Calculated properties

Task: estimate the DFT-PBE result for a (100)-oriented surface of tungsten diarsenide (WAs2) (C2/m) (t_film = 8.0 Å).
Answer: work function 4.6 eV

Task: estimate the DFT-PBEsol result for SnGe3Si8 (P1).
Answer: mean distance from Sn to its 4 nearest neighbours 2.566 Å

Q: What does DFT-PBE give for NiCoTi2Si2 (Pmn2_1)?
A: The lattice constant a is 3.669 Å, the lattice constant b is 6.151 Å, the lattice constant c is 6.974 Å, the density is 5.687 g/cm³, the mean distance to the nearest neighbour is 2.391 Å and the shortest distance between two atoms is 2.289 Å.

Task: estimate the MACE-MPA-0 (machine-learned potential) result for the CrVH (010) surface (Cm) (t_film = 4.3 Å).
Answer: surface energy 2.7 J/m²

Q: What does DFT-PBEsol give for a thin film exposing the (101) face of NiMo (~11 Å slab cut parallel to {111} of the cubic parent structure, with Pt occupying the outermost Ni sites)?
A: The mean distance to the nearest neighbour is 2.530 Å, the height between the outermost atoms is 9.315 Å and the distance from a replaced site to the nearest atom of the rest of the film is 2.665 Å.

Task: estimate the DFT-r2SCAN result for the (001) surface of RuCoSi2 (P21) (4.6 Å film).
Answer: work function 4.5 eV

Task: estimate the PET-MAD-S 1.6 (machine-learned potential) result for the neutral carbon interstitial in MoWTa2P4 (Amm2) (24 atoms per supercell, pure elements as reference).
Answer: formation energy 3.6 eV

Task: estimate the DFT-r2SCAN result for the neutral hydrogen interstitial in Zr2Hf3Se10 (P-3m1) (45-atom simulation cell) (remark: doubtful).
Answer: net spin moment of the cell 0.329 μB and largest spin moment on one atom 0.037 μB

Q: What does DFT-PBEsol give for the NiRu (110) surface (P4/mmm) (t_film = 9.1 Å)?
A: The work function is 5.0 eV.

Q: What does WC give for the Zr2HfCN2 (010) surface (Immm) (t_film = 4.6 Å)?
A: The calculated band gap is 0.0 eV.

Q: What does DFT-PBE give for the Zr4HfSe10 (0001) surface (R-3m) (t_film = 15.0 Å)?
A: The density of states within about 0.2 eV of the Fermi level is 0.259 states/eV per atom.

Q: What does DFT-r2SCAN give for Cs3V2CrF12 (Amm2)?
A: The largest spin moment on one atom is 2.349 μB.